First-principles data

| crystal | symmetry | case | functional | remark | result |
|---|---|---|---|---|---|
| orthorhombic intermetallic VAl | Cmmm | - | OFR2 | - | electronic DOS in a window of about ±0.2 eV centered on the Fermi energy 0.592 states/eV per atom; ⟨v$_F$⟩ 3.697 10⁵ m/s; Drude ħω_p (rms average over x, y and z) 4.575 eV; ρ × λ (directional average) 11.77 10⁻¹⁶ Ω m² |
| cubic intermetallic Mg$_2$LuAg | F$\bar{4}$3m | on the lattice of Mg2LaAg | PBEsol | - | electronic DOS in a window of about ±0.2 eV centered on the Fermi energy 0.689 states/eV per atom; ⟨v$_F$⟩ 5.272 10⁵ m/s |
| rhombohedral intermetallic AlZn$_3$ | R$\bar{3}$m | -3% biaxial strain in the (0001) plane | PBEsol | - | electronic DOS in a window of about ±0.2 eV centered on the Fermi energy 0.290 states/eV per atom; ⟨v$_F$⟩ 13.74 10⁵ m/s |
| L12 Pt3Ag | Pm-3m | +2.4% biaxial strain in the (001) plane, other dimensions held | PBEsol | - | electronic DOS in a window of about ±0.2 eV centered on the Fermi energy 0.975 states/eV per atom; ⟨v$_F$⟩ 4.054 10⁵ m/s; ΔE vs. the undeformed cell 25.71 meV atom⁻¹; mean in-plane stress (negative in compression) 10.47 GPa |
| Ta4Pt | R-3m | - | r²SCAN+SOC | - | electronic DOS in a window of about ±0.2 eV centered on the Fermi energy 0.944 states/eV per atom |
| tetragonal zinc cobalt boride (ZnCoB) | P4/nmm | - | r2SCAN | - | electronic DOS in a window of about ±0.2 eV centered on the Fermi energy 0.207 states/eV per atom; Drude ħω_p (rms average over x, y and z) 4.036 eV; free-carrier plasma energy in the ab plane 4.367 eV; c-axis unscreened plasma energy 3.274 eV; ρ × λ (directional average) 18.24 10⁻¹⁶ Ω m²; in-plane ρλ product 16.54 10⁻¹⁶ Ω m² |
| tetragonal intermetallic HfIr$_2$Zn | P4/mmm | - | OFR2 | - | electronic DOS in a window of about ±0.2 eV centered on the Fermi energy 0.195 states/eV per atom; ⟨v$_F$⟩ 5.940 10⁵ m/s |
| V4Mo | R-3m | at 4 GPa | AM05 | - | electronic DOS in a window of about ±0.2 eV centered on the Fermi energy 1.356 states/eV per atom |
| CuIr3 | Cmmm | - | r2SCAN | - | electronic DOS in a window of about ±0.2 eV centered on the Fermi energy 1.458 states/eV per atom; ⟨v$_F$⟩ 3.343 10⁵ m/s |
| tetragonal intermetallic TaPd | P4/mmm | - | HSE06 | - | electronic DOS in a window of about ±0.2 eV centered on the Fermi energy 0.568 states/eV per atom; ⟨v$_F$⟩ 6.499 10⁵ m/s; isotropic shear modulus μ (Hill approximation) 77.70 GPa; Young's modulus E in the Hill approximation 208.8 GPa; elastic stiffness constant C$_{11}$ 397.5 GPa; elastic stiffness constant C$_{12}$ 119.0 GPa |
| hexagonal Y$_3$CuSi$_2$Al$_3$ | P$\bar{6}$2m | - | PBEsol | - | electronic DOS in a window of about ±0.2 eV centered on the Fermi energy 0.481 states/eV per atom; isotropic shear modulus μ (Hill approximation) 63.94 GPa; Young's modulus E in the Hill approximation 156.5 GPa; elastic stiffness constant C$_{11}$ 155.9 GPa; elastic stiffness constant C$_{12}$ 56.52 GPa; elastic stiffness constant C$_{13}$ 63.25 GPa |
| tetragonal nickel silver telluride (NiAgTe) | P4/nmm | on the lattice of NiCuTe | r2SCAN | - | electronic DOS in a window of about ±0.2 eV centered on the Fermi energy 0.403 states/eV per atom; Drude ħω_p (rms average over x, y and z) 4.929 eV; free-carrier plasma energy in the ab plane 5.252 eV; c-axis unscreened plasma energy 4.212 eV; ρ × λ (directional average) 12.55 10⁻¹⁶ Ω m²; in-plane ρλ product 11.13 10⁻¹⁶ Ω m² |
| cubic intermetallic Ti$_3$Pt | Pm$\bar{3}$n | at 1.5 GPa | mBEEF | - | electronic DOS in a window of about ±0.2 eV centered on the Fermi energy 1.170 states/eV per atom |
| rhombohedral yttrium scandium nitride (YSc$_2$N) | R$\bar{3}$m | - | HSE06 | - | electronic DOS in a window of about ±0.2 eV centered on the Fermi energy 0.855 states/eV per atom; ⟨v$_F$⟩ 2.072 10⁵ m/s; isotropic shear modulus μ (Hill approximation) 28.97 GPa; Young's modulus E in the Hill approximation 76.83 GPa; elastic stiffness constant C$_{11}$ 148.3 GPa; elastic stiffness constant C$_{12}$ 64.34 GPa |
| rhombohedral intermetallic LaNi$_2$Mg | R$\bar{3}$m | on the lattice of LaNi2In | PBEsol | - | electronic DOS in a window of about ±0.2 eV centered on the Fermi energy 0.647 states/eV per atom; ⟨v$_F$⟩ 3.435 10⁵ m/s; Drude ħω_p (rms average over x, y and z) 3.840 eV; free-carrier plasma energy in the ab plane 4.276 eV; ρ × λ (directional average) 14.46 10⁻¹⁶ Ω m²; in-plane ρλ product 12.13 10⁻¹⁶ Ω m² |
| tetragonal intermetallic IrRhCu$_2$ | P4mm | - | vdW-DF3-opt1 | - | electronic DOS in a window of about ±0.2 eV centered on the Fermi energy 0.880 states/eV per atom; ⟨v$_F$⟩ 3.085 10⁵ m/s |
| LaIrNi | Imma | - | MS-B86bl | - | electronic DOS in a window of about ±0.2 eV centered on the Fermi energy 0.702 states/eV per atom |
| Cu2ZnPbS4 | I-42m | - | r2SCAN | - | electronic DOS in a window of about ±0.2 eV centered on the Fermi energy 0.264 states/eV per atom |
| tetragonal intermetallic Mg$_2$RhAu$_4$ | I4/mmm | - | HSEsol | - | electronic DOS in a window of about ±0.2 eV centered on the Fermi energy 0.247 states/eV per atom |
| tetragonal iron hafnium silicide (Fe$_4$HfSi$_3$) | P4/mmm | -3% biaxial strain in the (001) plane | MS-PBEl | doubtful: the average over energy may be far from the value at the Fermi level itself, and can even change the other way | electronic DOS in a window of about ±0.2 eV centered on the Fermi energy 0.279 states/eV per atom |
| TaRuAl | Cmcm | - | r2SCAN | - | electronic DOS in a window of about ±0.2 eV centered on the Fermi energy 0.362 states/eV per atom; Drude ħω_p (rms average over x, y and z) 3.734 eV; ρ × λ (directional average) 18.78 10⁻¹⁶ Ω m² |
| tetragonal intermetallic Mg$_3$Cu$_2$In | P4/mmm | -1.5% biaxial strain in the (001) plane | SCAN | - | electronic DOS in a window of about ±0.2 eV centered on the Fermi energy 0.277 states/eV per atom |
| monoclinic intermetallic Cd$_2$Zn | C2/m | - | HSE06 | - | electronic DOS in a window of about ±0.2 eV centered on the Fermi energy 0.273 states/eV per atom; isotropic shear modulus μ (Hill approximation) 9.20 GPa; Young's modulus E in the Hill approximation 26.01 GPa; isotropic Poisson ratio (VRH) 0.413; polycrystalline longitudinal sound velocity 2.797 km/s; aggregate shear-wave velocity V$_S$ 1.077 km/s |
| tetragonal intermetallic Mg$_3$Sc$_2$Rh | P4/mmm | - | AM05 | doubtful | electronic DOS in a window of about ±0.2 eV centered on the Fermi energy 0.532 states/eV per atom |